Calculated properties

* triclinic Cu₄Ag₃O₈ (P1̄, #2), (100) facet, slab: large: r²SCAN adsorption energy of F by r2SCAN 1.83 eV
* rhombohedral Co₇Si₁₈ (R3̄m, #166): r²SCAN magnetic moment 0.00 μB per atom
* Mg2HgZn2S5 (C2), P on S's site: r²SCAN+rVV10, against HSE06's band edges defect's acceptor level, above the valence-band top 1.26 eV, defect's deepest level, from the nearer band edge 1.26 eV, peak energy of the acceptor's emission 1.30 eV, defect's classical barrier to capture 0.92 eV
* Hf3GeSi5 (Cmcm): GGA-PBEsol bulk modulus 136 GPa